First-principles data

| Crystal | Space group | System | Functional | Remark | Result |
|---|---|---|---|---|---|
| 1 µm of GaP, doped to 1e15 cm⁻³ | - | - | VASP (PBE) | an upper limit | log10 of the tunneling current at the breakdown voltage -20 A/cm² |
| Cu2P2Y | P-3m1, trigonal | (0001) slab | RPBE | - | RPBE adsorption energy of H -0.02 eV; ΔE_CH3* (RPBE) 0.73 eV; RPBE adsorption energy of H relative to that of CH3 -0.75 eV |
| ThTeCl2 | P21/m | (10-1) surface | HSE06, with the vacuum from r2SCAN+rVV10 | - | HSE06-calculated ionization energy (IE) 6.02 eV; E_vac − E_CBM (HSE06, most stable face) 3.67 eV |
| GaN: GaN with 1 Al and 2 H added, and 1 Ga removed, in charge state +2, structure ab38fd | - | - | Our DFT code (PBEsol) | - | energy referenced to the starting point -0.03 eV |
| H5Li4Na | I4/m, tetragonal | - | r²SCAN | - | E_f -0.40 eV per atom |
| La2S3 | Pnma | - | r²SCAN | - | total magnetic moment per atom 0.00 μB/atom |
| CsPd2Sb2 | I4/mmm, tetragonal | (001) slab, alternate slab termination | r2SCAN+rVV10 | - | γ_surf 0.51 J/m² |
| GePRh | Pmn21, orthorhombic | - | r²SCAN | - | total magnetic moment per atom 0.00 μB/atom |
| TiNbPd8 | Amm2 | (001) surface | learned potential, on a structure that it relaxed and DFT didn't | - | H adsorption energy from a machine-learned potential (geometry optimized with that potential, not DFT) -0.48 eV; OH adsorption energy from a machine learning potential (structure relaxed with that potential, not DFT) 0.43 eV; adsorption energy difference (H minus OH) from a machine-learning interatomic potential at its own optimized geometry without DFT reoptimization -0.92 eV |
| WS2–WSe2 alloy (50% WSe2) doped with Nb to 10^19.8 cm⁻³ and grown at 600 °C at anion share 0.7 | - | - | VASP (PBEsol with hybrid band edges) | in holes, at the solubility limit | log₁₀(doping limit/cm⁻³) 19.66 |
| O5SSc4 | P-3m1, trigonal | - | r²SCAN | - | total magnetic moment per atom 0.00 μB/atom |
| Si with 1×10¹⁶ cm⁻³ Ga at +0.6% strain | - | - | VASP (r2SCAN) | - | binding energy 39.3 meV; root-mean-square radius 2.68 nm; impurity freeze-out temperature 107 K |